Calculations on the reaction GeH3C4H9(g) → GeH2C4H9* + H* (dissociative adsorption) at the two atoms of one dimer (bare Si and bare Si) on 2×1-reconstructed Si(001), otherwise Cl-terminated (2.36 nm² simulation cell) with HSE06-D3(BJ)//r2SCAN+rVV10 with a ωB97M-V cluster correction (remark: not checked against measurements) yield a pre-reaction adsorption energy, negative when bound of -1.17 eV and a product energy referenced to the separated reactants of -2.48 eV.
With ωB97M-V//r2SCAN+rVV10, we obtain for the reaction O-HfI3* + NH3 → O-HfI2(NH2)* + HI (co-reactant's ligand exchange; following O-H* + HfI4 → O-HfI3* + HI; the grafted Hf is bonded to one O and one OH of the surface) on α-cristobalite SiO2(101) with 4.9 single silanols per nm² (1.63 nm² cell) (remark: not checked against measurements) a pre-reaction adsorption energy, negative when bound of -1.24 eV, an overall reaction energy, from separated reactants to separated products of 0.85 eV, an energy of reaction from isolated reactants to isolated products, at the best site identified of 0.65 eV, a reaction energy to the adsorbed product state, referenced to the separated reactants, before desorption of 0.38 eV and an E_des (product) of 0.47 eV.